Calculated properties

| compound | symmetry | method | formation energy [eV per atom] |
|---|---|---|---|
| FeCo5Ga4 | #123 | r²SCAN | -0.20 |
| LiNiP | Pnma | r²SCAN | -0.72 |